1. a-Bi$_{0.68}$Pb$_{0.32}$O$_{1.34}$: r²SCAN+rVV10 (remark: a learned potential made the glass) density 8.053 g/cm³, Young's modulus 31.0 GPa, mean coordination of the cations 4.47, mean bond length 2.271 Å, formation energy -1.23 eV/atom
2. a-Zn$_{0.56}$Si$_{0.3}$W$_{0.14}$O$_{1.58}$: r2SCAN (remark: a learned potential made the glass) static dielectric constant 10.4
3. amorphous Ti80Nb20 oxide: r²SCAN+rVV10 (remark: a learned potential made the glass) density 4.109 g/cm³, Young's modulus 111 GPa, mean coordination of the cations 5.65, mean bond length 1.951 Å, formation energy -3.19 eV/atom
4. a-Ti$_{0.85}$Bi$_{0.1}$W$_{0.05}$O$_x$: r²SCAN with HSE06's shift (remark: a learned potential made the glass) computed Tauc gap 3.80 eV, refractive index at 633 nm 2.426